Calculated properties

substitutional Mo on the Al sublattice at the Σ5 (310)/[001] STGB in θ-CuAl2, area per solute atom of 0.91 nm² / DFT (PBEsol) (remark: not checked against measurements) / segregation energy at the most stable site, relative to a substitutional site in bulk CuAl2 (negative = favorable segregation): -0.53 eV
hafnium zirconium oxide (HfZrO4) (No. 7), (Ta(Hf) + Al(Zr)) complex, polar orthorhombic phase, Hf and Zr in alternate (001) planes, charge +1, spin 1/2, about C1 symmetry, nucleus: Hf with 7 O at 2.01 to 2.32 Å, 2.32 Å from the atom with the most spin / r2SCAN on HSE06 geometries (remark: a lower, rearranged state exists) / Voronoi spin population of the atom: -0.007 electrons
S on As's site with added H near the interface of Al2O3 on As-terminated In0.5Ga0.5As(001), 4.0 Å beneath the top (001) surface of In0.5Ga0.5As, As-terminated, in contact with Al2O3, interface 1 / HISS (remark: one site in one model; a metastable level in HSE06; its depth differs with its charge; the same calculation in HSE06 missed its lab check) / thermodynamic charge transition level ε(+2/+1) referenced to the In0.5Ga0.5As valence band maximum: 0.82 eV
fluorinated monoclinic HfO2(001), with 7.6 bridging F per nm², surface O atom (bonded to 2 Hf, and to Cl of the adsorbate; 0.2 Å below the adsorbate-free surface's top heavy atom) beside reacted ClF3 (split into ClF2 (on O) and F (on Hf)), coverage 0.95 per nm² / HSE06 ΔSCF on r2SCAN+rVV10 geometries (remark: its lab check passed, but had no case like this; one of several forms of this termination; the surface is metastable, as it has a lower form; other products may be lower) / O 1s BE (vs. E_vac of the adsorbate-free surface, one-point calibration to experiment): 537.03 eV / ΔBE(O 1s) vs. the substrate peak: 0.55 eV
amorphous Si3N4 slab bearing 4.3 NH2 and 4.3 NH per square nanometer of surface, etch step (*N)Si(OH)3 + H2O(g) → *NH + Si(OH)4(g) (H2O breaking the last Si-N back bond, with a neighbouring group of the surface as the proton's relay; once the site has reacted with 2 H2O), Si center with bond distances of 1.62, 1.64 and 1.64 Å to O and 1.75 Å to N before reaction, 1.75 Å bond cleaved, 1.16 nm² simulation cell / r2SCAN+rVV10 (remark: not checked against measurements; its edge-sharing tetrahedra may be unusually reactive; one patch of a glass that a learned potential made; one site of one small amorphous model; the surface is metastable, as it has a lower form) / overall reaction energy (isolated reactants to isolated products): 0.04 eV / energy of the adsorbed products relative to the separated reactants: -0.93 eV / E_des of the gaseous product: 0.98 eV
clean (110)-oriented InP surface, O atom (bonded to P and In of the surface) of reacted RuO4 (split into O3Ru (on In and P) and O (on In and P)), surface coverage 0.68 nm⁻² / r2SCAN ΔSCF on r2SCAN+rVV10 geometries (remark: its lab check passed, but had no case like this; other products may be lower) / O 1s BE (vs. E_vac of the adsorbate-free surface, one-point calibration to experiment): 536.24 eV
magnesium oxide (MgO), (Ti(Mg) + B(Mg)) complex, charge 0, spin 3/2, about C1 symmetry, nucleus: O with 1 B at 1.54 Å and 5 Mg at 2.08 to 2.37 Å, 3.49 Å from the atom with the most spin / hybrid DFT (HSE06) (remark: a state with opposed spins is lower; the ground state is unsure) / oxygen-17 hyperfine interaction tensor eigenvalue closest to zero: -19.7 MHz / ¹⁷O A-tensor eigenvalue of intermediate magnitude: -19.9 MHz / largest-magnitude principal value of the ¹⁷O hyperfine tensor: -25.7 MHz / A_iso^core(¹⁷O): 0.93 MHz
wurtzite AlN (P63mc), Si on Al's site next to a vacancy of Al, charge 0, C1 symmetry, local vibrational mode: the only one, mainly a stretch of N-Si / PBEsol at r2SCAN's lattice / vibrational frequency in the harmonic approximation: 952 cm^-1
gallium nitride (GaN), (F(N) + As(N)) complex, M_tot = 1 μ_B at q = +1, M_tot = 0 μ_B at q = 0 / DFT (r2SCAN) (remark: one charge is never the lowest (negative U); such values missed their lab check) / E_rel (q = +1, from the q = 0 geometry): 0.87 eV / Huang-Rhys parameter for charge state +1, from the relaxed geometry of charge state 0: 32 / effective vibrational energy ħΩ of the charge +1 state along the +1/0 configuration coordinate: 24 meV / E_rel (q = 0, from the q = +1 geometry): 0.95 eV / Huang-Rhys parameter for charge state 0, from the relaxed geometry of charge state +1: 27 / effective vibrational energy ħΩ of the charge 0 state along the +1/0 configuration coordinate: 31 meV
adsorbate-free α-Al2O3(0001), band of the rock of CH3 bonded to N (mixed with the antisymmetric deformation of CH3 bonded to N; the highest in wavenumber of 4 such; one mode per cell) at the reacting site after the step SiMe2(NMe2)2 → SiMe2(NMe2)* + NMe2*, 1.4 nm² supercell / r2SCAN+rVV10 (remark: not checked against measurements; other bonds also changed, which the equation doesn't show; the product may have lower forms) / infrared intensity I⊥ (per cell, field perpendicular to the surface plane): 23 km/mol
rutile-structured TiO2 with P-for-Ti substitutions and Ti vacancies (4 and 1, respectively, per 16 f.u.), most stable arrangement identified, P1 cell fully relaxed at 0 GPa / r2SCAN+rVV10 (remark: not checked against measurements; the rutile cell can't hold a distortion that may lower it) / average bond length dav of Ti: 1.917 Å / shortest Ti bond length: 1.738 Å / CN_eff(Ti): 5.1 / maximum titanium offset with respect to its site in the ideal structure: 0.54 Å / average bond length dav of P: 1.542 Å / shortest P bond length: 1.513 Å
niobium nitride (Nb4N3) (No. 139), Ca(Nb), lowest-energy inequivalent site, rich limits bounded by the elemental phases or spontaneous vacancy formation, competing compounds not considered / RPBE on r2SCAN geometries (remark: not checked against measurements) / Ca impurity formation energy in the Nb-rich limit, referenced to bulk Ca: 0.47 eV / Ca impurity formation energy in the N-rich limit, referenced to bulk Ca: -0.90 eV
layered hexagonal (held flat) AlN with Mg on 25% of the cation sites and Zr on 25% of the cation sites, with the dopants filling adjacent basal planes in turn, Al24Mg12Zr12N48 cell at its equilibrium lattice parameters / r2SCAN+rVV10 / CN_eff(N): 4.5 / average first-shell bond length of N: 2.045 Å
loss of one H atom from adsorbed CH2CCHC to the Al/Ru-terminated RuAl(110) surface, leaving CHCCHC* and H* / optB88-vdW//rev-vdW-DF2 (remark: the same calculation in rev-vdW-DF2 missed its lab check) / activation barrier relative to the adsorbed reactant: 0.45 eV
a 2-atom Pd cluster on Ti(0001), lowest form found, unreacted with the surface / r2SCAN+rVV10 (remark: this method missed its lab check; the slab's magnetism may be an artefact) / cluster binding energy per atom vs. separated adatoms on the surface (positive = bound): 0.12 eV / single-atom removal energy, referenced to an isolated adatom on the surface: 0.24 eV / cluster binding energy per atom with respect to atoms in vacuum (> 0 if bound): 5.11 eV
non-crystalline In-Zn oxide of metal composition In:Zn = 1:3, O atom (bonded to 3 In and 1 Zn; 3.53 Å from the defect) at interstitial H (charge -1; as H on metal; nearest metals In at 1.8 Å, Zn at 2.5 Å, Zn at 2.6 Å, Zn at 2.7 Å and Zn at 3.2 Å) / LAK on r2SCAN geometries (remark: such values missed their lab check; a learned potential made the glass; usually not the lowest form at this charge) / C_Q(¹⁷O): -2.38 MHz